DFT results

r2SCAN gives orthorhombic Ba$_3$Au$_2$Al$_9$ in Immm, no. 71 an interband imaginary permittivity ε″ at 0.5 eV of 53, an interband imaginary permittivity ε″ at 0.75 eV of 46, an interband imaginary permittivity ε″ at 1 eV of 30, an interband imaginary permittivity ε″ at 1.25 eV of 27, an interband imaginary permittivity ε″ at 1.5 eV of 25 and an interband imaginary permittivity ε″ at 2 eV of 25.

r2SCAN gives tetragonal Sc$_2$Mg$_2$CuAgAu$_2$ in P$\bar{4}$m2, no. 115 a density of states at the Fermi level with spin-orbit coupling of 0.52 per eV per atom.

r2SCAN gives Y2IrGe2 in C2/m an elastic constant C$_{11}$ of 183 GPa, an elastic constant C$_{12}$ of 67.7 GPa, an elastic constant C$_{13}$ of 56.3 GPa, an elastic constant C$_{22}$ of 198 GPa, an elastic constant C$_{23}$ of 76.5 GPa and an elastic constant C$_{33}$ of 174 GPa.

r2SCAN predicts that orthorhombic Hf$_3$CSb in Cmcm, no. 63 has a spectral position of the reflectivity minimum of 390 nm and a R at the reflectance dip of 38 %.